With PBE+U, we obtain for BaCaCu₄O₄ (I4̄m2) (remark: doubtful: it includes the strain energy of another functional's geometry) an energy relative to the composition-weighted average of CaCu₂O₂ and BaCu₂O₂ in their I41/amd forms of 28.47 meV/atom.